{"formula": "thermal ALD of Cu on Cu(111) from [Cu(Me-amd)]2, then chd", "case": "doses: 10 Pa for 2 s then 100 Pa for 10 s, with 5 s purges, Me-amd: N,N'-dimethylacetamidinate, chd: 1,3-cyclohexadiene", "xc": "a mean-field microkinetic model on optB88-vdW//rev-vdW-DF2 (worse than guessing on published processes)", "remark": "this model missed its lab check; the precursor already loosens a ligand as it lands; the model has no sink for the precursor's carbon, so any that stays limits growth; near this end, growth that counts as self-limited may still rise with the dose", "ALD window lower temperature limit, 50–400 °C scan [°C]": 125}
{"formula": "thermal ALD of Ru on Ru(10-11) from Ru(EtCp)(dmpd), then O3, then H2", "case": "doses: 10 Pa for 2 s then 100 Pa for 10 s then 100 Pa for 10 s, with 5 s purges, dmpd: 2,4-dimethylpentadienyl", "xc": "a mean-field microkinetic model on rev-vdW-DF2 (worse than guessing on published processes)", "remark": "this model missed its lab check; the model has no sink for the precursor's carbon, so any that stays limits growth; saturation is unsure, as dense layers rebuild the surface; the precursor may go on decomposing, so the real window may end far lower; the film may be impure", "ALD window lower temperature limit, 50–400 °C scan [°C]": 175}
{"formula": "Co growth on Co(0001) by thermal ALD, half-cycle A: Co(CH2CHCH2)(CO)3, half-cycle B: O2", "case": "doses: 10 Pa for 2 s then 100 Pa for 10 s, with 5 s purges", "xc": "a mean-field microkinetic model on rev-vdW-DF2 (worse than guessing on published processes)", "remark": "this model missed its lab check; the growth of metal is probably false, as such processes give oxides; may miss an oxide, with no Hubbard U; the model has no sink for the precursor's carbon, so any that stays limits growth; saturation is unsure, as dense layers rebuild the surface; rests on which adsorbates are assumed to crowd each other; the precursor may go on decomposing, so the real window may end far lower; the film may be impure", "ALD window lower temperature limit, 50–400 °C scan [°C]": 100}